Simulation summary

formula; symmetry; case; method; remark; electron affinity [eV]
Na2CN2; C2/m; (010) surface, 9.9 Å film; hybrid DFT (HSE06); -; 1.2
In2Al3Sb5; I-4m2; (100) surface, 4.5 Å film; AM05; -; 3.4
monoclinic NaLiZnSe2; C2/m; (110) face, 11.4 Å film; hybrid DFT (HSE06); -; 2.9
monoclinic AuBiO2; P2_1/m; (110) face, 9.2 Å film; OFR2; -; 4.2
AgOF; -; (010) film, about 10 Å thick (on the ordered crystal's own axes), with Au for the outermost Ag; DFT (PBEsol); -; 5.9
monoclinic ferrous pyrophosphate; P2_1/c; (010) face, 9.8 Å film; DFT (PBEsol); -; 4.2
trigonal BaGaGeH; P3m1; (11-20) face, 6.5 Å film; DFT (r2SCAN); -; 3.5
monoclinic Bi2Sb4Se3Te6; Cm; 2D form, 1 layer; r²SCAN+D3(BJ)-ATM; doubtful; 4.3
Tl2Cu2GeTe4; Fmm2; (110) surface, 8.3 Å film; HISS; -; 4.1
trigonal Al2B2P3As; P3m1; (11-20) face, 8.8 Å film; DFT (r2SCAN); -; 4.2
monoclinic PbGeI4; C2/m; 2D form, 1 layer; r²SCAN+rVV10; -; 3.8
monoclinic ordered Hf0.5Zr0.25Ti0.25Se2; P2; 2D form, 1 layer; HSE06+D3; -; 5.1